Q: What does PBEsol ΔSCF on r²SCAN+rVV10 geometries give for a surface Al atom (bonded to 3 O, and to Cl of the adsorbate; 0.7 Å above the adsorbate-free surface's top heavy atom) beside intact adsorbed MoOCl4 on Al₂O₃(0001) (α phase, clean surface) (surface coverage 0.73 nm⁻²) (remark: its lab check passed, but had no case like this; partly dissociated, with a bond stretched by over 18%; its calibration, in a metal, may not carry over; a bond of the surface opens)?
A: The Al 2p3/2 core ionization energy (relative to the vacuum level of the surface with no adsorbate, calibrated using one experimental peak) is 79.07 eV.

Task: estimate the PBEsol ΔSCF on r²SCAN+rVV10 geometries result for a surface Al atom (bonded to 6 Ru and 4 Al, and to Ta of the adsorbate; 0.1 Å below the adsorbate-free surface's top heavy atom; one of 2 alike) beside intact adsorbed Ta(NMe2)5 on clean RuAl(110) slab (surface coverage 1.00 nm⁻²) (remark: its lab check passed, but had no case like this; its calibration, in a metal, may not carry over; at best metastable, as a reacted form is lower).
Answer: binding energy Eb of the aluminum 2p3/2 level with respect to the Fermi energy after calibration to one experimental line 71.79 eV

Task: estimate the RPBE ΔSCF on r²SCAN+rVV10 geometries result for a surface Al atom (bonded to 6 Ni and 3 Al, and to Cl and W of the adsorbate; 0.1 Å above the adsorbate-free surface's top heavy atom) beside reacted WCl6 (split into Cl4W (on Al and Ni) and 2 × Cl (on Al and Ni)) on clean NiAl(110) slab (surface coverage 1.08 nm⁻²) (remark: its lab check passed, but had no case like this; its calibration, in a metal, may not carry over; other products may be lower).
Answer: binding energy Eb of the aluminum 2p3/2 level with respect to the Fermi energy after calibration to one experimental line 72.95 eV

Q: What does HSE06 ΔSCF on r²SCAN+rVV10 geometries give for an Al atom (bonded to 3 Cl, and to O of the surface) of intact adsorbed AlCl3 on amorphous SiO₂ surface with Si-CH₃ species at an areal density of 4.1 nm⁻² (surface coverage 0.69 nm⁻²) (remark: its lab check passed, but had no case like this; one small patch, and a learned potential made the glass; its calibration, in a metal, may not carry over)?
A: The Al 2p3/2 core ionization energy (relative to the vacuum level of the surface with no adsorbate, calibrated using one experimental peak) is 80.08 eV.

Q: What does r²SCAN ΔSCF on r²SCAN+rVV10 geometries give for a surface Al atom (bonded to 6 Al, and to Br of the adsorbate; 0.3 Å above the adsorbate-free surface's top heavy atom) beside reacted HBr (split into Br (on Al) and H (on Al)) on adsorbate-free Al(111) (surface coverage 0.91 nm⁻²) (remark: its lab check passed, but had no case like this; other products may be lower)?
A: The binding energy Eb of the aluminum 2p3/2 level with respect to the Fermi energy after calibration to one experimental line is 72.97 eV, the ΔBE(Al 2p3/2) vs. the substrate peak is 0.32 eV, the initial-state contribution to the Al 2p3/2 core-level shift relative to the substrate peak is 0.28 eV and the Al 2p3/2 XPS shift due to final-state effects, measured from the substrate's own peak is 0.04 eV.

Task: estimate the HSE06 ΔSCF on r²SCAN+rVV10 geometries result for a surface Al atom (bonded to 3 N, and to Cl of the adsorbate; level with the adsorbate-free surface's top heavy atom) beside intact adsorbed MoO2Cl2 on clean AlN(10-10) slab (surface coverage 1.08 nm⁻²) (remark: its lab check passed, but had no case like this; partly dissociated, with a bond stretched by over 18%; its calibration, in a metal, may not carry over; at best metastable, as a reacted form is lower).
Answer: Al 2p3/2 core ionization energy (relative to the vacuum level of the surface with no adsorbate, calibrated using one experimental peak) 78.73 eV